DFT results

According to harmonic transition-state theory on r2SCAN+rVV10//rev-vdW-DF2, the reaction Ru(acac)2* → Ru(CH3C(O)CC(CH3)O)(acac)* + H* on Al-terminated RuAl(100) (acac: acetylacetonate) (remark: the same calculation in rev-vdW-DF2 missed its lab check on barriers; the barrier may be too low, as DFT didn't follow the whole path) has a log10 of the forward rate coefficient in s⁻¹ at 200 °C of -7.8, a log10 of the forward rate coefficient in s⁻¹ at 300 °C of -4.1, a log10 of the forward rate coefficient in s⁻¹ at 400 °C of -1.5 and a log10 of the reverse reaction rate per site in s⁻¹ at unit coverages and 300 °C of -4.1. According to GGA-PBEsol, an SnS-type monolayer of SnSe (at +4% biaxial strain, relaxed from a polar start) (remark: not checked against measurements) has a VBM relative to the vacuum level above of -4.722 eV and an E_CBM − E_vac (top side) of -3.705 eV. According to r2SCAN on r2SCAN+rVV10 geometries, the reaction Si-O + H2O → Si-OH + H-O of one molecule with one Si-O bond in a-Hf2Si2O5N2 (at one 1.64 Å bond picked for a low transition state, with the attacked Si bonded to 3 O and 1 N, and the leaving O to 1 Si and 2 Hf at angles of 90° and 138° to the bond) (remark: barely checked against measurements; a learned potential made the glass; other bonds change too; probably about 0.2 eV too low, to judge by coupled cluster on molecules; the search is unsure in glasses with a metal; the attacked bond doesn't fully break) has a transition-state energy relative to the gas-phase molecule and pristine glass of 0.06 eV. According to r2SCAN+rVV10, O2 adsorbed on the α-cristobalite SiO2 (101) surface (4.9 single silanols nm⁻²) (coverage 0.61 per nm², intact) has a Q_Bader(adsorbate), net of -0.01 e, an adsorbate-induced shift of the vacuum level of -0.02 eV and an absolute Hirshfeld spin moment of the adsorbate of 1.98 μB. At the r2SCAN+SOC + Boltzmann transport with a constant relaxation time level, Ba3Al2Sn2 [Immm] (r2SCAN structure, axes a < b < c) (remark: the same calculation in r2SCAN missed its lab check on Hall coefficients for a constant mean free path; the mean Hall coefficient's sign depends on the scattering that is assumed; so anisotropic that a polycrystal's value can lie far from the mean) shows an ordinary R_H (B ∥ a, B → 0, 295 K) of 26.5 ×10⁻¹⁰ m³/C, an ordinary low-field Hall coefficient R_H for B ∥ b at 295 K (negative for electrons) of -13.1 ×10⁻¹⁰ m³/C, a low-field ordinary Hall coefficient R_H at 295 K for B ∥ c of 6.57 ×10⁻¹⁰ m³/C and an orientationally averaged weak-field ordinary Hall coefficient at 295 K of 6.66 ×10⁻¹⁰ m³/C. According to r²SCAN, Be and Hf co-doped wurtzite GaN (12.5% and 12.5% of cation sites, respectively) (stress-free, one quasi-random Ga36Be6Hf6N48 cell, single domain) (remark: the same calculation in r2SCAN+rVV10 missed its lab check) has a piezoelectric coefficient d33 of 8.4 pm/V, a piezoelectric coefficient d31 of -3.3 pm/V, a piezoelectric coefficient d15 of -2.2 pm/V and a substrate-clamped piezoelectric response d33,f along c of 5.71 pm/V. According to LAK on r2SCAN geometries, an O atom (bonded to 1 In, 1 Ga and 1 Zn; 2.72 Å from the defect) at an O vacancy holding one H (charge +1; as H on metal; the missing O was bonded to 1 In and 2 Zn; nearest metals Zn at 1.8 Å, In at 2.2 Å, Zn at 2.9 Å, Ga at 3.1 Å and Ga at 3.2 Å) in amorphous InGaZnO4 of low density (5.24 g/cm³) (remark: such values missed their lab check; a learned potential made the glass) has a ¹⁷O QCC (C_Q) of 2.85 MHz. According to PBE0-D3(BJ)//ωB97X-D3(BJ), dissociative electron ionisation of an isolated AlCl(OSiH3) molecule into AlCl⁺, neutral SiH3O and 2 outgoing electrons (remark: not checked against measurements) has a thermodynamic threshold energy at 0 K of 12.78 eV. According to r²SCAN, diffusion of the Al vacancy along the metastable form of the coincidence interface of NiAl(110) with N-terminated wurtzite AlN(000-1) (matched at 8:11 surface cells, rotated by 12.4°, AlN strained by 3.7% and -2.7%) (remark: this method missed its lab check; an idealized interface; the clean interface may be only metastable) has a diffusion barrier along [001] of 2.84 eV, a diffusion barrier along [1-10] of 2.60 eV, a minimum migration barrier over directions, relative to the bulk value of 0.61 eV and a migration barrier in the easiest direction minus the bulk's, plus the segregation energy of -0.94 eV. At the r²SCAN level, the Ta (bcc)/NiAl (CsCl prototype) junction with both layers (110)-oriented (listed from the bottom up, matched at 6:4 surface cells, each crystal's close-packed rows turned from the last one's by 16°) (remark: an idealized interface) shows an interplanar distance across the Ta/NiAl interface (Ta lower, NiAl upper) of 2.31 angstrom, a nearest-neighbour Ta–Al distance from the lower Ta to the upper NiAl of 2.78 angstrom and a nearest-neighbour Ta–Ni distance from the lower Ta to the upper NiAl of 2.67 angstrom. According to r2SCAN-D4//ωB97X-D3(BJ), the removal of AsH3 from gaseous LaCl3(AsH3) to leave LaCl3 (remark: not checked against measurements) has a bond dissociation energy (BDE) at 0 K of 0.54 eV. According to transition-state theory on rev-vdW-DF2//r2SCAN+rVV10, methoxo(methyl)bis(methylcyclopentadienyl)hafnium adsorbed on a full inhibitor layer of bis(dimethylamino)dimethylsilane (bound by SiMe2(NMe2)2 + H* → SiC4H12N* + C2H7N; 1.7 per nm²), less one molecule per cell, on amorphous HfO2 with 6.7 OH per nm² (1.19 nm² cell, gas at 10 Pa) (remark: not checked against measurements; one patch of a glass that a learned potential made; with estimated vibrations) has a log10(equilibrium coverage) of the molecularly adsorbed species at 250 °C, as a fraction of sites and with reactions neglected of -4.0. According to r²SCAN, copper solute at the Σ9 (221)[1-10] coincidence-site-lattice symmetric tilt boundary in bcc molybdenum (one solute atom per 0.89 nm²) (remark: only its sign was checked against measurements) has a Rice-Wang change in cleavage work per impurity atom (negative when embrittling), impurity at its minimum-energy site on either cleaved surface of -0.06 eV and a change in work of separation per area, solute in the most favourable surface site on either side of the fracture of -0.01 J/m2. At the HSE level, a silicon vacancy (V_Si) in the vicinity of the Si(001)-Si4O5N2 interface (3.3 Å into the Si from interface 2, at a site bonded to 4 Si) (remark: one site in one model; the carrier is trapped on other atoms nearby) shows a total spin magnetization in charge state +1 of 1 μB, a shortest Si-Si distance across the vacancy in charge state +1 of 2.49 angstrom and a maximum Hirshfeld spin moment on a single atom (Si), charge state +1 of 0.53 μB. At the HSE level, wurtzite GaN with As on 8.33% of the anion sites (stress-free, Ga48N44As4 cell, single domain) (remark: not checked against measurements) shows a piezoelectric tensor element e33 of 0.73 C m⁻², a piezoelectric tensor element e31 of -0.32 C m⁻², a piezoelectric tensor element e15 of -0.23 C m⁻² and a piezoelectric modulus e31,f of a laterally clamped film of -0.49 C m⁻². According to TASK on r2SCAN geometries, germanium (space group Fd-3m) substitutionally doped with arsenic to 6.8×10²⁰ atoms/cm³ (1.56 atomic percent) (periodic array of neutral dopants, at the undoped r2SCAN lattice, no spin-orbit coupling, conduction band edge taken at L) (remark: the same calculation in HSE06 missed its lab check; the sampled k-points may miss some valleys) has a blue shift of the absorption edge of the undoped host at the same electron concentration in jellium of 0.530 eV, a conductivity effective mass of the undoped host with an equal electron concentration in jellium of 0.166 m_0 and an intraband plasma frequency of the pure host at equal electron doping with a homogeneous neutralizing background of 2.38 eV.